According to r2SCAN+rVV10, P42/nmc tetragonal Hf₀.₅Zr₀.₅O₂ containing 12.5% titanium on the metal sites (clamped to the polar phase's (111) plane at +2% biaxial strain, in its own lowest orientation, one quasi-random Hf14Zr14Ti4O64 cell) (remark: the tetragonal cell is distorted, and is tetragonal only on average) has an ECN(Ti) of 5.0, a mean interatomic distance from Ti to its bonded neighbors of 1.927 Å, an ECN(Hf) of 6.1, a mean interatomic distance from Hf to its bonded neighbors of 2.108 Å, an ECN(Zr) of 6.4 and a mean interatomic distance from Zr to its bonded neighbors of 2.137 Å.